Calculated properties

Compound & Theory & Remark & Result \\
\hline
Mg monomer at an A step (square microfacet) on Zn(0001) & RPBE & the same calculation in r2SCAN+rVV10 missed its lab check on barriers & hopping barrier on the upper terrace 0.013 eV; hopping barrier along the step's foot 0.045 eV; barrier for descending the step by a hop, from its upper edge 0.030 eV; Ehrlich-Schwoebel barrier by a hop (descent saddle less terrace saddle) -0.002 eV; barrier for descending the step by exchange, from its upper edge 0.004 eV; Ehrlich-Schwoebel barrier by exchange (descent saddle less terrace saddle) -0.028 eV \\
a single Pt adatom at a close-packed step of Ni(100) & r2SCAN+rVV10 & this method missed its lab check on barriers & hopping barrier on the upper terrace 1.042 eV; hopping barrier along the step's foot 0.523 eV; barrier for descending the step by a hop, from its upper edge 1.602 eV; Ehrlich-Schwoebel barrier by a hop (descent saddle less terrace saddle) 0.563 eV; barrier for descending the step by exchange, from its upper edge 0.882 eV; Ehrlich-Schwoebel barrier by exchange (descent saddle less terrace saddle) -0.157 eV \\
Zn monomer at an A step (square microfacet) on Re(0001) & DFT-PBEsol & the same calculation in r2SCAN+rVV10 missed its lab check on barriers & hopping barrier on the upper terrace 0.112 eV; hopping barrier along the step's foot 0.512 eV; barrier for descending the step by a hop, from its upper edge 0.272 eV; Ehrlich-Schwoebel barrier by a hop (descent saddle less terrace saddle) 0.154 eV; barrier for descending the step by exchange, from its upper edge 0.871 eV; Ehrlich-Schwoebel barrier by exchange (descent saddle less terrace saddle) 0.753 eV \\
isolated In adatom at the B-type step (triangular microfacet) on Ru(0001) & r2SCAN+rVV10 & this method missed its lab check on barriers; the slab's magnetism may be an artefact & hopping barrier on the upper terrace 0.085 eV; hopping barrier along the step's foot 0.309 eV; Ehrlich-Schwoebel barrier by a hop (descent saddle less terrace saddle) 0.448 eV \\
isolated Ru adatom at the B-type step (triangular microfacet) on Os(0001) & r2SCAN+rVV10 & this method missed its lab check on barriers; functionals disagree on its spin & hopping barrier on the upper terrace 0.509 eV; hopping barrier along the step's foot 0.701 eV; barrier for descending the step by a hop, from its upper edge 0.375 eV; Ehrlich-Schwoebel barrier by a hop (descent saddle less terrace saddle) -0.019 eV \\
isolated Ni adatom at a close-packed step edge of Ag(100) & r2SCAN+rVV10 & this method missed its lab check on barriers; the adatom is metastable, as it's lower once it enters or rearranges the surface; functionals disagree on its spin & hopping barrier on the upper terrace 0.695 eV; hopping barrier along the step's foot 0.454 eV; barrier for descending the step by a hop, from its upper edge 0.880 eV; Ehrlich-Schwoebel barrier by a hop (descent saddle less terrace saddle) 0.232 eV; barrier for descending the step by exchange, from its upper edge 0.318 eV; Ehrlich-Schwoebel barrier by exchange (descent saddle less terrace saddle) -0.329 eV \\
isolated Ir adatom at the B-type step (triangular microfacet) on Zr(0001) & r2SCAN+rVV10 & this method missed its lab check on barriers; the slab's magnetism may be an artefact & hopping barrier on the upper terrace 0.365 eV; hopping barrier along the step's foot 0.150 eV; barrier for descending the step by a hop, from its upper edge 1.949 eV; Ehrlich-Schwoebel barrier by a hop (descent saddle less terrace saddle) 1.438 eV; barrier for descending the step by exchange, from its upper edge 0.312 eV; Ehrlich-Schwoebel barrier by exchange (descent saddle less terrace saddle) -0.199 eV \\
isolated W adatom at a close-packed step edge of V(110) & RPBE & the same calculation in r2SCAN+rVV10 missed its lab check on barriers; the adatom is metastable, as it's lower once it enters or rearranges the surface & hopping barrier on the upper terrace 0.319 eV; hopping barrier along the step's foot 0.332 eV; barrier for descending the step by a hop, from its upper edge 1.850 eV; Ehrlich-Schwoebel barrier by a hop (descent saddle less terrace saddle) 1.578 eV; barrier for descending the step by exchange, from its upper edge 0.065 eV; Ehrlich-Schwoebel barrier by exchange (descent saddle less terrace saddle) -0.207 eV \\
isolated palladium adatom at a B step on Pd(111) & RPBE & the same calculation in r2SCAN+rVV10 missed its lab check on barriers; the slab's magnetism may be an artefact & hopping barrier on the upper terrace 0.111 eV; hopping barrier along the step's foot 0.395 eV; barrier for descending the step by a hop, from its upper edge 0.518 eV; Ehrlich-Schwoebel barrier by a hop (descent saddle less terrace saddle) 0.429 eV; barrier for descending the step by exchange, from its upper edge 0.272 eV; Ehrlich-Schwoebel barrier by exchange (descent saddle less terrace saddle) 0.183 eV \\
isolated Pt adatom at the B-type step (triangular microfacet) on Hf(0001) & r2SCAN+rVV10 & this method missed its lab check on barriers; the slab's magnetism may be an artefact & hopping barrier on the upper terrace 0.297 eV; hopping barrier along the step's foot 0.267 eV; barrier for descending the step by a hop, from its upper edge 1.551 eV; Ehrlich-Schwoebel barrier by a hop (descent saddle less terrace saddle) 1.139 eV; barrier for descending the step by exchange, from its upper edge 0.751 eV; Ehrlich-Schwoebel barrier by exchange (descent saddle less terrace saddle) 0.340 eV \\
isolated Ag adatom at a close-packed step edge of Al(100) & DFT-PBEsol & the same calculation in r2SCAN+rVV10 missed its lab check on barriers & hopping barrier on the upper terrace 0.640 eV; hopping barrier along the step's foot 0.408 eV; barrier for descending the step by a hop, from its upper edge 0.751 eV; Ehrlich-Schwoebel barrier by a hop (descent saddle less terrace saddle) 0.109 eV; barrier for descending the step by exchange, from its upper edge 0.616 eV; Ehrlich-Schwoebel barrier by exchange (descent saddle less terrace saddle) -0.026 eV \\
isolated Sn adatom at a close-packed step edge of Pt(100) & r2SCAN+rVV10 & this method missed its lab check on barriers; the program warned about an electronic state & hopping barrier on the upper terrace 0.832 eV; hopping barrier along the step's foot 0.491 eV; barrier for descending the step by a hop, from its upper edge 0.960 eV; Ehrlich-Schwoebel barrier by a hop (descent saddle less terrace saddle) 0.268 eV; barrier for descending the step by exchange, from its upper edge 1.000 eV; Ehrlich-Schwoebel barrier by exchange (descent saddle less terrace saddle) 0.308 eV \\